Calculated properties

SevenNet-0 (machine-learned potential) gives ScFe3Mn3Sn6 (P6mm, hexagonal) (-0.75% biaxial strain in the (0001) plane) a strain energy E_s of 1.083 meV per atom and a mean in-plane normal stress in the tension-positive convention of -1.338 GPa.
GGA-PBEsol gives GaAlP2 (P-4m2) (+1.2% biaxial strain in the (110) plane) a strain energy E_s of 2.273 meV per atom and a mean in-plane normal stress in the tension-positive convention of 1.538 GPa.
r2SCAN+rVV10 gives BN (P-6m2) (+1% biaxial strain in the (0001) plane) a strain energy E_s of 5.836 meV per atom and a mean in-plane normal stress in the tension-positive convention of 10.88 GPa.
GGA-PBEsol gives InGaO3 (Cm) (+3.6% biaxial strain in the (001) plane) a strain energy E_s of 16.18 meV per atom and a mean in-plane normal stress in the tension-positive convention of 6.335 GPa.